## tetragonal C₂NbZr (No. 129)
PBEsol results
ωln: 28.1 meV
λL (clean limit): 50 nm
superconducting coherence length in the clean limit: 46 nm
superconducting gap anisotropy on the Fermi surface: 66 %
λ × mean-squared phonon energy: 1329 meV²

## LiTaRhIn (F-43m)
r2SCAN results
formation enthalpy: -0.4 eV atom⁻¹